Task: estimate the r2SCAN result for interstitial H (charge 0; as H on metal; nearest metals Zn at 1.7 Å, In at 2.1 Å, Ga at 2.7 Å, Zn at 2.8 Å and Ga at 3.0 Å) in a-InGaZnO$_4$ (cooling rate 270 K/ps) (remark: not checked against measurements; a learned potential made the glass; the structure isn't a minimum in HSE06; this form is never the stable one in HSE06).
Answer: second-moment width √M$_2$ of the full In, Ga and H ESR hyperfine envelope 27.6 mT, standard deviation of the full EPR spectrum due to In, Ga and H hyperfine splittings excluding the largest-contributing nucleus 13.6 mT and unpaired-spin participation ratio relative to the cell size (about 170 atoms) 0.050